HSE12 predicts that tetragonal TaTiN (space group P4/nmm) has a calculated energy band gap of 0.0 eV.

DD-PBE0 predicts that rhombohedral COSe (space group R3m) has a calculated energy band gap of 7.3 eV.

GGA-PBEsol gives InGa3As2P2 (space group Pmm2) a calculated energy band gap of 0.6 eV.

r²SCAN predicts that M-type gadolinium tantalate (space group C2/c) has a calculated energy band gap of 4.5 eV.

GGA-PBEsol gives rhombohedral Ba4Pd4Li3CuZn4 (space group R3m) a calculated energy band gap of 0.0 eV.

vdW-DF-cx predicts that Sb2O3 (space group P-421c) has a calculated energy band gap of 2.2 eV. As measured, Sb2O3 (phase not stated) has a band gap of 4.2 eV.

HSE predicts that OsRhPtNi (space group Pmmm) (+2.4% biaxial strain in the (010) plane) has a calculated energy band gap of 0.0 eV.

HSE gives tetragonal NiCu4S5 (space group I-4) a calculated energy band gap of 0.0 eV.

HSE predicts that α′-FeCo has a calculated energy band gap of 0.0 eV. When FeCo (phase not stated) is measured, the band gap is 0 eV (metallic, no gap).

r2SCAN+D3(BJ) gives monoclinic GeF4 (germanium tetrafluoride) (space group C2/c) a calculated energy band gap of 6.6 eV.

HSE predicts that trigonal Ir7Ni2 (space group P-31m) (at the lattice parameters of Co7Ni2) has a calculated energy band gap of 0.0 eV.

r2SCANh predicts that triclinic Y3LuS4Te2 (space group P1) (C2 ordered phase) has a calculated energy band gap of 2.7 eV.

LDA predicts that orthorhombic WNi2Si3 (space group Pmc21) (under biaxial strain of +1.5% in the (100) plane) has a calculated energy band gap of 0.0 eV.

DD-RSH-CAM predicts that K2SeCl4I2 (space group I4/mmm) has a calculated energy band gap of 2.6 eV.

HSE predicts that TiCo2Si6 (space group P-3m1) (-3% biaxial strain in the (11-20) plane) has a calculated energy band gap of 0.0 eV.

GGA-PBEsol predicts that orthorhombic Hf2Pt3Cu3 (space group Pmmm) (external pressure of 3 GPa) has a calculated energy band gap of 0.0 eV.

AM05 predicts that La2BiAs (space group P4/mmm) (at 1.5 GPa) has a calculated energy band gap of 0.0 eV.

r2SCANh predicts that orthorhombic SbNO (space group I212121) (under uniaxial strain of -1.5% in the [001] direction) has a calculated energy band gap of 2.4 eV.

HSE predicts that orthorhombic Ti3Pt3Ge2Si (space group Imm2) (under biaxial strain of +1.6% in the (001) plane) has a calculated energy band gap of 1.5 eV.

HSE06+D3(BJ) gives triclinic C12H10Cl2HgN2O4 (space group P-1) (external pressure of 1.5 GPa) a calculated energy band gap of 3.2 eV.

HSE gives cubic HfZrRh4 (space group F-43m) a calculated energy band gap of 0.0 eV.

HSE gives tetragonal La2MnZnAs2S2 (space group P-4m2) (under biaxial strain of +1% in the (100) plane) a calculated energy band gap of 0.9 eV.

LAK predicts that chalcopyrite magnesium silicon phosphide (under uniaxial strain of -3% in the [110] direction) has a calculated energy band gap of 2.1 eV. In the lab, unstrained MgSiP2 (chalcopyrite, I-42d) shows a band gap of 2.03 eV (298 K, pseudodirect, E perpendicular to c, photoconductivity).

PBEsol+DMFT predicts that cubic LiMnAu2 (space group Fm-3m) has a calculated energy band gap of 0.0 eV.